DFT results

[r²SCAN] Zr substituting for Hf at the (101) twin boundary in monoclinic HfO2, substituting for Hf 1.6 Å from the boundary plane, charge 0, one solute atom per 0.82 nm² (remark: not checked against measurements): E_seg vs. substitutional solute in bulk HfO2 (E_seg < 0: segregation favored) = -0.04 eV